When one Cu atom on free-standing monolayer 1H-TaS2 with one Ta vacancy is calculated with RPBE on rev-vdW-DF2 geometries (remark: the same calculation in r2SCAN+rVV10 missed its lab check), the adsorption energy at the most stable site, relative to the isolated atom (positive = bound) is 4.48 eV, the saddle-point energy for permeation relative to the free atom is -3.76 eV, the energy of the lowest-energy site referenced to the adatom on the pristine sheet is -2.03 eV and the energy of the penetration transition state referenced to the adatom on the pristine sheet is -1.30 eV. We ran HSE06+rVV10 on r2SCAN+rVV10 geometries on a single Pt atom adsorbed on a free-standing 1H-MoS2 monolayer containing one substitutional Re at one Mo site (remark: the same calculation in r2SCAN+rVV10 missed its lab check; a lower state that displaces an atom of the sheet isn't counted) and found that its adsorption energy at the most stable site, relative to the isolated atom (positive = bound) is 2.92 eV and its energy of the lowest-energy site referenced to the adatom on the pristine sheet is -0.04 eV.